A complex of a C dopant on a Si site and a P dopant on a Si site in α-quartz SiO₂ (P3₂21) (charge 0, spin 1/2, about C1 symmetry, nucleus: O with 2 Si at 1.60 Å, 2.89 Å from the atom with the most spin) was studied in HSE06 (remark: this charge is never the stable one), where its isotropic ¹⁷O hyperfine coupling a equals -20.5 MHz, its axial ¹⁷O hyperfine coupling b (A∥ = a + 2b) equals -2.71 MHz, its quadrupole coupling eQVzz/h of ¹⁷O equals -5.54 MHz, its field-gradient asymmetry η equals 0.12, its net spin on the atom (in its Voronoi cell) equals 0.027 electrons and its net s spin on the atom (in its PAW sphere) equals 0.002 electrons. A complex of a B dopant on a Si site and a missing O atom in N2 O1 Si2 (Cmc2₁) (charge 0, spin 1/2, about C1 symmetry, nucleus: O with 2 Si at 1.62 Å, 3.71 Å from the atom with the most spin) was studied in r2SCAN on HSE06 geometries (remark: in a test radical the isotropic part was over 25% off the all-electron value), where its isotropic ¹⁷O hyperfine coupling a equals -5.20 MHz and its axial ¹⁷O hyperfine coupling b (A∥ = a + 2b) equals -0.41 MHz.